Compound	Case	Method	Remark	Defect level (+1/0) above E_V of a-HfO2 [eV]
V_O–F complex near the a-HfO2/a-Al2O3 interface	1.9 Å into the amorphous HfO2 from interface 1	HISS	one site in one model; a metastable level in HSE06; a nearby site is lower; a lower state of another sort isn't counted; the same calculation in HSE06 missed its lab check	5.13